First-principles data

Crystal & Space group & Theory & Formation enthalpy [eV/atom] \\
\hline
SnZr8 & Cmcm & r2SCAN & -0.15 \\